| Crystal | Space group | System | Method | Surface formation energy [J m-2] |
|---|---|---|---|---|
| Zn3HgO4 | Pmn2_1, No. 31 | (110) facet | r²SCAN | 0.87 |